AuAg$_2$Cu$_3$ (Fmm2) was studied in PBE (remark: doubtful), where its density of electronic states g(E) within roughly 0.2 eV on either side of the Fermi level equals 0.262 states/eV per atom.
KRbCd$_2$O$_3$ (R$\bar{3}$m) was studied in PBE, where its lowest q = 0 optical phonon frequency ν$_{opt}$ (minus sign if imaginary) equals -168.2 cm^-1.
Within PET-OMat-S (machine-learned potential), W$_2$MoO$_9$ (Cmmm) ((001) biaxial strain, ε = +2.4%) is found to have a strain energy per atom of 22.69 meV per atom and an average in-plane normal stress (+ tensile, − compressive) of 9.322 GPa.
Within SevenNet-0 (machine-learned potential), CoPt$_2$Ni$_2$Si$_4$ (P3m1) (ε_[0001] = +0.5%, uniaxial) is found to have a V/N of 14.1 Å³ per atom.
Within PBEsol, YGaAl2N4 (Pm) (remark: without LO-TO splitting) is found to have an ω$_{max}$(Γ) of 732 cm^-1.
CoPtB (Ima2) was studied in PBEsol, where its ρ$_{calc}$ equals 14.20 g/cm^3, its average distance from each atom to its closest neighbor equals 2.077 angstrom, its a-axis lattice constant equals 4.460 angstrom, its cell length b equals 5.310 angstrom, its unit cell dimension c equals 5.232 angstrom and its mean Pt-site bond distance (CN = 15) equals 2.622 angstrom.
Pb$_8$SeTe$_7$ (C2/m) (+1.6% strain along [010], no Poisson relaxation) was studied in PBE, where its average distance from each atom to its closest neighbor equals 3.241 angstrom, its shortest Pb–neighbor distance in the first coordination shell equals 3.154 angstrom and its longest Pb–X distance (X = first-shell neighbor) equals 3.325 angstrom.
BaCaHf2O6 (P4/mmm) was studied in r2SCAN, where its ρ$_{calc}$ equals 7.509 g/cm^3, its average distance from each atom to its closest neighbor equals 2.213 angstrom, its a-axis lattice constant equals 4.116 angstrom, its unit cell dimension c equals 8.229 angstrom and its mean Ca-site bond distance (CN = 12) equals 2.870 angstrom.
Within r2SCAN, La3Ru8B6 (Fmmm) is found to have a density of electronic states g(E) within roughly 0.4 eV on either side of the Fermi level of 0.647 states/eV per atom.
TaSn2S3Se3 (P3m1) (at 0.5 GPa) was studied in PBE+D3(BJ), where its V/N equals 22.2 Å³ per atom.
CdCuO$_2$ (R3m) was studied in PBEsol, where its magnetization M equals 0.12 μB per atom.
CdZnO2 (P3m1) was studied in SevenNet-l3i5 (machine-learned potential), where its E$_f$ equals -1.18 eV per atom.
Within GW (G0W0 from PBEsol), InAlP$_2$ (P$\bar{4}$m2) is found to have a computed minimum vertical band gap of 2.451 eV. In the lab, Al0.5In0.5P (alloy, F-43m) shows a smallest direct gap of 2.61 eV (film, 6e+17 carriers per cm³, p-type cladding layer in laser structure, photoreflectance).
Within PBEsol, a sheet of NbMoSe4 is found to have a work function of 5.53 eV.
BaAgTeF (P4/nmm) was studied in LDA, where its lowest q = 0 optical phonon frequency ν$_{opt}$ (minus sign if imaginary) equals 30.67 cm^-1, its direction-averaged optical dielectric constant equals 6.824 and its directionally averaged long-wavelength refractive index equals 2.612.
Within LDA, YCrO3 (R-3c) is found to have a highest spin moment of any atom of 2.463 Bohr magnetons. Experiment gives YCrO3 (orthorhombic perovskite, Pnma) an ordered moment of 3 μB (for Cr, neutron diffraction).
TaNb$_3$O$_8$ (Pmmm) was studied in PBE, where its longest O–X distance (X = first-shell neighbor) equals 2.093 angstrom.
Y$_2$Mg$_3$Ag$_5$ (Amm2) was studied in r2SCAN, where its V/N equals 22.1 Å³ per atom.
Within PBE, FePt2Ni9 (P4/mmm) (-1% uniaxial strain along [001]) is found to have a V/N of 11.8 Å³ per atom.
CdZn$_2$SeTe$_2$ (Cm) ((010) biaxial strain, ε = -2.4%) was studied in Stillinger-Weber (force field), where its strain energy per atom equals 10.65 meV per atom and its average in-plane normal stress (+ tensile, − compressive) equals -2.612 GPa.
Within SevenNet-0 (machine-learned potential), Ag$_2$Au$_2$OSe (Amm2) is found to have a V/N of 21.6 Å³ per atom.
MoMn6Co (P-6m2) was studied in MACE-MPA-0 (machine-learned potential), where its lowest q = 0 optical phonon frequency ν$_{opt}$ (minus sign if imaginary) equals 56.78 cm^-1.
Within PBE, TiNiGeSi (Pmn21) (+6.75% shear strain between [001] and [100]) is found to have an average distance from each atom to its closest neighbor of 2.423 angstrom, a shortest Si–neighbor distance in the first coordination shell of 2.345 angstrom and a longest Si–X distance (X = first-shell neighbor) of 2.724 angstrom.
Within LDA, Ge$_3$Si$_3$N$_8$ (P$\bar{6}$) is found to have an E$_f$ of -0.86 eV per atom.